{"formula": "OH-terminated amorphous SiO2 (4.1 OH nm⁻²)", "case": "band of the Si-O stretch of OH bonded to Si (mixed with the motion of the slab's own bonds; the higher in wavenumber of 2 such; one mode per cell) at the reacting site before the step O-H* + SiPh(OMe)3 → O-SiPh(OMe)2* + MeOH, computational cell 1.5 nm² in area", "xc": "rev-vdW-DF2", "remark": "such values missed their lab check in r2SCAN+rVV10; one small patch, and a learned potential made the glass", "harmonic wavenumber [cm-1]": 933}
{"formula": "N2H4* → NH2NH* + H* on acac-precovered Rh(111) (1.3 acac/nm²)", "case": "1.57 nm² cell, acac: acetylacetonate", "xc": "rev-vdW-DF2", "N-H distance in the transition state (breaking bond) [Å]": 1.60, "magnitude of the transition state's imaginary frequency (rigid slab) [cm-1]": 777, "net Bader charge on the adsorbate in the transition state [e]": 0.04, "zero-point correction to the forward barrier [eV]": -0.24}